Q: What does HSE06 on r2SCAN geometries give for an In atom (bonded to 5 O at 2.02 to 2.27 Å) in amorphous In-Zn-O with In:Zn = 1:2 (defect-free, quenched sample 7) (remark: such values missed their lab check, which had only other elements; a learned potential made the glass)?
A: The quadrupole coupling C_Q of ¹¹⁵In is 113 MHz.

Task: estimate the r2SCAN on r2SCAN+rVV10 geometries result for the reaction Si-C + HBr → Si-Br + H-C of one molecule with one Si-C bond in amorphous Si40C44H60 (SiC:H, [H] = 42 at.%) (at the bond with the lowest transition state found) (remark: barely checked against measurements; the glass is a bond-switching model; probably about 0.2 eV too low, to judge by coupled cluster on molecules; counts from a state in which the molecule or bond has already parted; the molecule is no longer intact at the start).
Answer: activation barrier (from the molecule's lowest state beside the bond) 0.51 eV

Q: What does DFT-r2SCAN give for hydrogen trapped by the tungsten vacancy in tetragonal WSi2 (I4/mmm) (H next to 1 Si)?
A: The vibrational energy ħω of H in the fixed host (lowest of three modes) is 61 meV, the vibrational energy ħω of H in the fixed host (middle of three modes) is 61 meV and the vibrational energy ħω of H in the fixed host (highest of three modes) is 238 meV.

Q: What does RPBE//r2SCAN+rVV10 give for the reaction Sb (adatom) + Si (top layer) → Sb (top layer) + Si (adatom) (an adatom's exchange into the top layer) on clean strained Si(001)-(2×1), ε∥ = +3.0% (2.51 nm² cell) (remark: not checked against measurements; a bare dimer is flat rather than buckled in some state; a structure isn't fully relaxed; its electronic state is in doubt; on this stretched face a flat dimer may be lower)?
A: The reaction energy is 0.42 eV.

Task: estimate the ωB97M-V/SMD//B3LYP-D4 with no outer waters result for the electrode reaction [PtCl(OH)4(H2O)]⁻ + 2 H⁺ + 2 e⁻ = [PtCl(OH)2(H2O)]⁻ + 2 H2O in water (remark: this method missed its lab check; the method's mean absolute error on like measurements is 0.49 V).
Answer: standard reduction potential vs SHE 1.07 V

Q: What does DFT-r2SCAN give for a Ga atom (bonded to 5 O; 3.16 Å from the defect) at interstitial H (charge -1; as H on metal; nearest metals Ga at 1.6 Å, Zn at 2.4 Å, Ga at 2.8 Å, Zn at 2.9 Å and Ga at 3.0 Å) in amorphous mixed oxide of indium, gallium and zinc in the atomic proportions 1:4:1 (remark: not checked against measurements; a learned potential made the glass; usually not the lowest form at this charge; without the cell's charged background, about 0.2 eV higher per unit of positive charge; with the core hole its sign may differ)?
A: The initial-state Ga 1s binding-energy shift (relative to its element's mean in the defect-free film) is 0.25 eV and the initial-state Ga 1s binding-energy shift (relative to the same atom without the defect) is -0.10 eV.

Q: What does DFT-r2SCAN give for an excess sulfur atom in a-TiSi (mean over cells, without zero-point energy) (remark: not checked against measurements; a site's energy may be too low, if the glass itself settled; a most stable site has a host atom moved to another place, and a lower one may have been missed; one hop may have a higher saddle; an unconverged hop may be higher; for H in metallic glasses such barriers are mostly above the measured ones; a learned potential made the glass)?
A: The activation energy of diffusion is 2.86 eV.

Q: What does harmonic transition-state theory on RPBE//rev-vdW-DF2 give for the reaction Ru(dmpd)2* + O* → Ru(CH3C(CH2)CC(CH2)CH3)(dmpd)* + OH* on Ru(10-11) (dmpd: 2,4-dimethylpentadienyl) (remark: close to its periodic image, so may depend on the cell's size)?
A: The log10 of the backward rate constant in s⁻¹ (300 °C, per site at unit coverages) is -12.0.